Computed values

| Formula | Symmetry | Theory | Result |
|---|---|---|---|
| Ag4Zn3Al | P4/mmm | r2SCAN | ε$_{2}$ at 0.5 eV excluding the intraband (Drude) term 75; ε$_{2}$ at 0.75 eV excluding the intraband (Drude) term 16; ε$_{2}$ at 1 eV excluding the intraband (Drude) term 9.2; ε$_{2}$ at 1.25 eV excluding the intraband (Drude) term 5.8; ε$_{2}$ at 1.5 eV excluding the intraband (Drude) term 13; ε$_{2}$ at 2 eV excluding the intraband (Drude) term 17 |
| CuF$_{6}$MgPd | P4$_{2}$nm, tetragonal | r2SCAN | in-plane (ab) hole effective mass 4.4 m₀ |
| MnPd4Bi | C2/m | r2SCAN | D(E$_{F}$) 0.49 per eV per atom |
| Hf$_{5}$OSn$_{3}$ | P6$_{3}$/mcm, hexagonal | r2SCAN | wavelength at the reflectance minimum 740 nm; minimum reflectance of the dip 44 % |